Computed values

| Compound | Space group | Case | Functional | Remark | Result |
|---|---|---|---|---|---|
| monoclinic HfO2 | P21/c | Zr on Hf's site | HSE06 | - | distance from the Zr atom to its nearest neighbour, O (charge 0) 2.04 Å; displacement of the Zr atom from the lattice site (charge 0) 0.01 Å; distance from the Zr atom to its nearest neighbour, O (charge -1) 2.10 Å; displacement of the Zr atom from the lattice site (charge -1) 0.08 Å |
| luzonite Ga₀.₇₅Al₀.₂₅As | - | Ta atom occupying an Al lattice site, ordered compound, μi set to the pure elements | r²SCAN with HSE06 band edges | not checked against measurements | formation energy with Fermi level in mid gap 2.60 eV; most stable charge with Fermi level in mid gap 0.00 e |
| solid Cr(C9H14Si)2 (C9H14Si has SMILES C[Si](C)(C)c1ccccc1) | - | molecular solid, space group P212121, 4 formula units in the primitive cell | rev-vdW-DF2 | - | mean Cr-C bond length 2.144 Å; shortest intermolecular C-H contact 2.60 Å; shortest intermolecular C-C contact 3.38 Å; shortest intermolecular H-H contact 2.32 Å |
| isolated molybdenum adatom on the (111) surface of gold subjected to 3% tensile biaxial strain | - | - | r²SCAN+rVV10 | not checked against measurements; the adatom is metastable, as it's lower once it enters or rearranges the surface; a lower route may have been missed; functionals disagree on its spin | barrier for exchange with a surface atom 0.318 eV |
| bixbyite yttrium sesquioxide | - | Mn atom occupying an Y lattice site, net charge -1, electron spin 5/2, host Y site with 6 bonds to O averaging 2.28 Å, symmetry close to S₆ | r²SCAN on HSE06 geometries | - | net spin on all the Mn atoms 4.67 electrons; net spin on all the O atoms 0.30 electrons; net spin on all the Y atoms 0.03 electrons |
| hexagonal BN (boron nitride) | P6₃/mmc | layered hexagonal structure, uniaxial tension along [21̄1̄0], other stresses relaxed | optB88-vdW | not checked against measurements; in r2SCAN+rVV10 an instability sets in before the peak | engineering tensile strain at the peak stress 35 % |
| bare GaN(101̄0) surface | - | band of the skeletal bend at N bonded to two C and Ga (mixed with the Ga-N stretch of N bonded to two C and Ga; skeletal bend at Ga bonded to four N; one mode per cell) at the reacting site after the step SiMe3(NMe2) → SiMe3* + NMe2*, computational cell 1.0 nm² in area | rev-vdW-DF2 | not checked against measurements; the product may have lower forms | infrared intensity (per cell, field normal to the surface) 2.7 km/mol |
| clean GaAs (111)B substrate with the (2×2) surface structure | - | reaction Ga(C2H5)3(g) → Ga(C2H5)2* + C2H5* (dissociative adsorption) at two atoms of one trimer (bare As and bare As), slab model with a 1.66 nm² lateral cell | HSE06-D3(BJ)//r²SCAN+rVV10 | r2SCAN+rVV10 missed its lab check on barriers; other bonds change too | reverse barrier 0.88 eV |